## Ga3PAsSb (P3m1), neutral P-on-Ga antisite (next to 1 P and 3 Sb), 24-atom cell
PBE results
average nearest-neighbor outward relaxation at the defect site: 0.031 Å
maximum host-atom displacement: 0.050 Å

## ScGa3O6 (R3)
PW91 results
remark: doubtful
hole effective mass (harmonic mean over directions): 2.210 m_0

## AlBP2 (Pmc21)
PET-OMat-S (machine-learned potential) results
cell volume per atom: 16 A^3/atom

## MoSSe (P63mc), two-dimensional crystal, layer count 2
PBE+D3(BJ) results
remark: doubtful
conduction-band effective mass: 0.69 m_0

## GeSi2N4 (Pm)
PBEsol results
lattice constant a: 7.782 Å
unit-cell edge length b: 2.978 Å
cell length c: 7.798 Å

## ZrCr3Al2C2 (P3m1), vanadium incorporated on the Cr sublattice (site 1 of 3), 1/12 substitution
PBEsol results
ΔE_sub: -0.7 eV

## SrZrAs2 (R-3m), neutral vacancy on the Sr sublattice, 28 atoms/cell
PBEsol results
average nearest-neighbor outward relaxation at the defect site: -0.042 Å
maximum host-atom displacement: 0.091 Å

## skutterudite LaOs4As12, neutral Os-on-As antisite, 34 atoms/cell
r2SCAN results
average DOS within approximately ±0.4 eV of the Fermi level: 0.188 states/eV per atom

## Ni2GeSi(010) slab (P21/m), 6.8 Å thick layer
PBE results
WF: 4.6 eV

## MgBeO2(11-20) slab (P3m1), 13.5 Å thick layer
PBEsol results
surface energy σ: 0.6 J/m^2

## NbWSe4 (C2/m)
rev-vdW-DF2 results
remark: doubtful
average DOS within approximately ±0.4 eV of the Fermi level: 0.461 states/eV per atom

## NaLiC2 (C2), Ba substituting for Na (14-fold site), 1 in 6
PBE results
net spin magnetic moment per cell: 0.998 μB
maximum atom-resolved spin moment: 0.053 μB

## NbWTe4 (Pmn21), sheet, 4 layers
PBE+D3(BJ) results
average DOS within approximately ±0.2 eV of the Fermi level: 0.391 states/eV per atom

## zinc-blende AlP (F-43m), (110) surface, 5.8 Å film
HSE03 results
calculated minimum direct energy gap: 1.073 eV
measured: bulk AlP (zincblende, F-43m): smallest direct gap 3.58 eV (300 K)

## Ga2AlAs2Sb (Pmn21), (100) surface, 6.2 Å film
HSE06@PBE results
VBM depth below vacuum: 5.3 eV

## ZrMoN2 (P-6m2), neutral Zr vacancy, 32-atom cell, from the pure elements
LDA results
remark: doubtful: it includes the strain energy of another functional's geometry
E_f: 4.7 eV

## CoCu2 (I4/mmm)
PET-OMat-S (machine-learned potential) results
single-crystal elastic constant C44: 88.07 GPa
isotropic Poisson ratio (VRH): 0.346
polycrystalline longitudinal elastic wave velocity vl: 5.107 km/s
speed of sound (shear waves, polycrystal): 2.476 km/s
Debye temperature (elastic): 366.9 K

## BaAg2TiSe4 (I222), (001) surface, 12.6 Å film
LDA results
calculated minimum direct energy gap: 0.683 eV

## Sb4AsPS4 (Cm)
PBEsol results
cell volume per atom: 23 A^3/atom

## Mg4ZnO5 (Immm), (001) surface, 15.1 Å film
PBE results
VBM depth below vacuum: 4.6 eV

## trigonal strontium digermanide(11-20) slab, 8.2 Å thick layer
RPBE+D3 results
remark: doubtful: it includes the strain energy of another functional's geometry
surface energy σ: 0.7 J/m^2

## In2GaAlN4 (Cm)
PBE results
lattice constant a: 12.51 Å
unit-cell edge length b: 3.367 Å
cell length c: 11.66 Å

## SrGa2Al2 (C2/m)
PBEsol results
formation energy: -0.3 eV per atom

## Ti2SiGe, thin (100)-oriented layer, thickness t ≈ 7 Å (ordered-cell indices), Pt substitution at the outermost Ti sites
r2SCAN results
WF: 5.0 eV